First-principles data

At the r²SCAN level, P in an interstitial position in NiSi in No. 62 (another low site, P takes a site of Si and pushes that atom out, P next to 5 Ni and 2 Si, one Si atom moved from its own site to a site of Ni, host Ni displaced off the lattice sites, 0.29 Å from the nearest ideal Si site) shows a shortest P-Ni interatomic distance of 2.24 Å and a shortest P-Si interatomic distance of 2.30 Å.